| formula | symmetry | case | method | remark | result |
|---|---|---|---|---|---|
| monoclinic AlGaY2N4 | C2/m | - | DFT (r2SCAN) | - | volume 11.7 Å³/atom |
| monoclinic La4SeS3O4 | Cm | at 6 GPa | LAK | doubtful | hole mass (harmonic mean over directions) 0.906 m_e |
| Zr5Ru4Co | P4/mmm | at 9 GPa | PET-MAD-S 1.6 (machine-learned potential) | - | volume 16.2 Å³/atom |
| monoclinic Co2Ta | C2/m | - | DFT (r2SCAN) | doubtful: it relaxed to a cell whose proportions differ from the given one's by over 8% | density of states within about 0.2 eV of the Fermi level 0.533 states/eV per atom; spin polarisation near the Fermi level 14.32 %; largest spin moment on one atom 1.605 μB |
| Cs2Hg2Br2I3Cl | Pm | +1.6% uniaxial strain along [001], other dimensions held | DFT (r2SCAN) | doubtful: the cell may not be fully relaxed | computed smallest direct gap 2.510 eV |
| trigonal TlHgCsCl6 | P312 | - | PET-OMAD-S (machine-learned potential) | - | bulk modulus 16 GPa |
| orthorhombic Cu2ZnSnS4 (CZTS) | Pmn2_1 | at 12 GPa | M08-HX | - | computed band gap 4.60 eV |
| monoclinic Ga2In2P3Sb | Cm | - | SevenNet-0 (machine-learned potential) | - | volume 25.6 Å³/atom |
| Ca2Co3Zn | R-3m | on the lattice of Ca2Rh3Zn | DFT (LDA) | - | net magnetic moment 0.53 μB/atom |
| orthorhombic WNb5 | Cmmm | - | optB88-vdW | - | computed band gap 0.00 eV |
| Cu4CoAl5 | P4/mmm | on the lattice of Ir4CoAl5 | DFT (r2SCAN) | - | net magnetic moment 0.08 μB/atom |
| hexagonal Bi2FeNb6 | P-62m | - | DFT (r2SCAN) | - | volume 18.9 Å³/atom |
| Ta2WMoSe8 | P-6m2 | - | r²SCAN+D3(BJ) | - | lattice constant a 3.377 Å; lattice constant c 25.92 Å; density 8.261 g/cm³; mean distance to the nearest neighbour 2.560 Å |
| tetragonal GaLiPdPt | P4mm | - | HSEsol | - | density of states within about 0.2 eV of the Fermi level 0.222 states/eV per atom; mean Fermi velocity 8.338 10⁵ m/s |
| TiTaNiGe5 | P4/mmm | - | TM | - | density of states within about 0.2 eV of the Fermi level 0.578 states/eV per atom |
| Ag9InSn2 | P-6m2 | -1.5% biaxial strain in the (0001) plane | DFT (r2SCAN) | - | density of states within about 0.4 eV of the Fermi level 0.302 states/eV per atom; mean in-plane stress, positive in tension -2.580 GPa |